Simulation summary

With r2SCAN+rVV10, we obtain for Ag<sub>2</sub>InGaTe<sub>4</sub> (I-4, #82) an enthalpy of formation of -0.3 eV per atom. Calculations on Cu<sub>7</sub>O<sub>8</sub> (P2/m, #10) with DFT (r2SCAN) yield an enthalpy of formation of -0.7 eV per atom. With DFT (r2SCAN), we obtain for cubic perovskite AgMgF<sub>3</sub> (Pm-3m, #221) an enthalpy of formation of -2.8 eV per atom. Calculations on LaNiPO (P4/nmm, #129) with DFT (r2SCAN) yield an enthalpy of formation of -2.1 eV per atom. With DFT (r2SCAN), we obtain for LaFeNi<sub>4</sub> (Cmmm, #65) an enthalpy of formation of -0.2 eV per atom. In experiments on LaFeNi4 (CaCu5 type, P6/mmm), the formation enthalpy is -129.7 kJ/mol, or -0.224 eV/atom (298 K, calorimetry). Calculations on Cr3V16O20 (C2/m) with r2SCAN+U yield an enthalpy of formation of -2.1 eV per atom. With r2SCAN+rVV10, we obtain for OsSBr<sub>7</sub> (P1, #1) an enthalpy of formation of -0.1 eV per atom. With r2SCAN+U, we obtain for Pb<sub>2</sub>FeTaO<sub>6</sub> (Amm2, #38) an enthalpy of formation of -2.1 eV per atom.